Computed values

adsorbed CH3CH2CH3 on Si/Ti-terminated Ti5Si3(0001) by rev-vdW-DF2 (remark: the program warned about an electronic state) → C-C bond length within the adsorbate 1.53 Å